Calculated properties

Crystal & System & Functional & Remark & Mg 2p core-level shift relative to the perfect crystal [eV] \\
\hline
magnesium oxide (MgO) & complex formed by nitrogen substituting for oxygen and gallium substituting for magnesium (N(O)–Ga(Mg)), charge 0, atom: Mg with 1 N at 2.09 Å and 5 O at 2.10 to 2.14 Å, 2.1 Å from the defect & PBEsol ΔSCF on r²SCAN geometries & such values missed their lab check, which had only other elements; the frozen core may make Mg's shifts 10 to 20% too large & -0.41 \\